First-principles data

| Crystal | Space group | Case | Theory | Result |
|---|---|---|---|---|
| RbSH | P21/m | - | r2SCAN+rVV10 | energy above hull 13 meV/atom; cohesive energy 3.00 eV/atom; density 2.56 g/cm³ |
| CaY<sub>5</sub>Ru<sub>4</sub> intermetallic | P4/mmm | recoil-free γ-ray resonance absorption by ruthenium-99 | DFT-r2SCAN | mean isomer shift against Ru metal -0.16 mm/s |
| ScCrO<sub>2</sub>Br<sub>2</sub> | Pmm2 | - | r2SCAN+U+rVV10 shifted to the HSE06 gap | onset of direct absorption at 1 per μm 3.19 eV; theoretical onset above band gap 0.24 eV; onset of direct absorption at 10 per μm 4.25 eV; direct absorption at 589 nm 0.00 per μm; efficiency of an ideal solar cell 0.5 μm thick by direct absorption 2.6 % |
| BaSrPt2Ga4 | Amm2 | - | DFT-r2SCAN | electrons per atom (filled shells, Ga 4p) 2.4; band centre from the Fermi level (filled shells, Ga 4p) -2.98 eV |